β-Ga2O3, arsenic substituting for oxygen, 3-fold Ga-coordinated O site, mean distance 1.91 Å, total magnetic moment 1 μB for q = +2 and 0 μB for q = +1, metastable configuration for q = +1 / HISS (remark: one charge is never the lowest (negative U); such values missed their lab check) / luminescence band width at 0 K for capture of an electron by the defect with charge +2: 0.51 eV
MoO3(010) (α phase, bare surface), ligand transfer O* + CF4 → O-CF3* + F*, which hands F to a top Mo atom (originally bonded to 6 O), simulation cell with a 1.29 nm² cross-section parallel to the surface / r2SCAN+rVV10 (remark: not checked against measurements; the slab may be too thin) / activation barrier relative to the adsorbed state: 3.08 eV / transition-state energy relative to the separated reactants: 2.85 eV / reverse reaction barrier: 2.54 eV / overall activation energy, taken as the largest climb from any state to a later one: 3.08 eV